Computed values

* ScTi₂In (Ama2): r²SCAN average net Bader charge per Sc atom 1.23 e, average net Bader charge per Ti atom 0.35 e, average net Bader charge per In atom -1.93 e
* nitronium nitrate (N₂O₅): r2SCAN+rVV10 average net Bader charge per N atom 0.96 e, average net Bader charge per O atom -0.38 e
* NbCoIr (P6₃/mmc): r²SCAN relative change in magnetic moment per unit volumetric strain, (dM/M)/(dV/V) 3.51, B 259 GPa
* Ta4Cr2Ge3C3 (C2/c): r²SCAN average volume per atom 13.4 Å^3/atom